Computed values

Crystal & System & Theory & Remark & Hf 4f7/2 binding energy shift relative to the substrate peak [eV] & Initial-state contribution to the Hf 4f7/2 core-level shift relative to the substrate peak [eV] & Final-state term of ΔE$_B$(Hf 4f7/2) relative to the substrate peak [eV] \\
\hline
hydroxylated monoclinic HfO$_2$ ($\bar{1}$11) facet with 2.3 terminal OH and 2.3 μ-OH groups per nm² & surface Hf atom (bonded to 6 O, and to Si of the adsorbate; 1.8 Å below the adsorbate-free surface's top heavy atom) beside intact adsorbed SiF2, surface coverage 0.76 nm⁻² & r2SCAN ΔSCF on r2SCAN+rVV10 geometries & its lab check passed, but had no case like this; less sure for a transition metal in a compound & -0.16 & -0.11 & -0.05 \\